compound & space group & theory & result \\
\hline
NaMn(SCN)3·3H2O & P-3, #147 & r2SCAN+rVV10 & ΔE$_{hull}$ 151 meV per atom; cohesive energy of the solid 4.30 eV/atom; mass density 1.93 g/cm^3 \\
Ag3Mn2Cl8 & C2/m & r2SCAN+U+rVV10 & number of electrons in occupied 4d states per Ag atom 9.8; E$_F$-referenced center of mass of the occupied Ag 4d partial DOS -2.52 eV; number of electrons in occupied 3d states per Mn atom 5.2; E$_F$-referenced center of mass of the occupied Mn 3d partial DOS -3.46 eV; number of electrons in occupied 3p states per Cl atom 5.6; E$_F$-referenced center of mass of the occupied Cl 3p partial DOS -3.03 eV \\
Ag$_3$AsF$_6$Cl$_2$ & C2/m, No. 12 & DFT (r2SCAN) & number of electrons in occupied 4d states per Ag atom 9.9; centroid of the occupied Ag 4d PDOS (E$_{VBM}$ = 0) -1.81 eV; number of electrons in occupied 4s states per As atom 0.6; centroid of the occupied As 4s PDOS (E$_{VBM}$ = 0) -11.70 eV; number of electrons in occupied 4p states per As atom 0.9; centroid of the occupied As 4p PDOS (E$_{VBM}$ = 0) -7.94 eV \\
Zn$_6$AuPt & R$\bar{3}$m, No. 166 & DFT (r2SCAN) & width of the hyperbolic region 0.00 eV; average interband dielectric loss factor ε″ over the 800–2500 nm band 14 \\
PtO$_2$ (platinum(IV) oxide) & R$\bar{3}$m, No. 166 & r2SCAN+rVV10 & effective mass of conduction electrons within the a–b plane 0.89 m0; m$_e$* along c 1.2 m0 \\
Al$_9$Rh$_2$Ca & P6/mmm, No. 191 & DFT (r2SCAN) & bulk resistivity times mean free path along the axis where the product is largest 37.0 ×10⁻¹⁶ Ω m² \\
Zn$_3$PdCa$_4$ & Pmm2, No. 25 & DFT (r2SCAN) & L* value 86; CIE a* -5; colour coordinate b* 7; C*$_{ab}$ 9 \\
Au$_2$IrRhLa$_4$ & P2/m, No. 10 & DFT (r2SCAN) & width of the hyperbolic region 0.00 eV; average interband dielectric loss factor ε″ over the 800–2500 nm band 24 \\